{"compound": "ordered Mg₀.₂₅Zn₀.₇₅Se", "space_group": "#121", "method": "r²SCAN+rVV10", "magnetic moment [μB/atom]": 0.00}
{"compound": "Ti₂Ge", "space_group": "#194", "method": "r²SCAN+rVV10", "volume [Å³/atom]": 15.5}